Compound	Space group	Method	Magnetic moment [Bohr magnetons per atom]
ScHg2Sn	No. 139	r²SCAN+rVV10	0.00